Q: What does HSE06 give for Ho3SbO3 in C2/m, monoclinic?
A: The HSE06 bulk modulus is 111 GPa, the shear modulus (HSE06) is 51 GPa and the Young's modulus calculated with HSE06 is 134 GPa.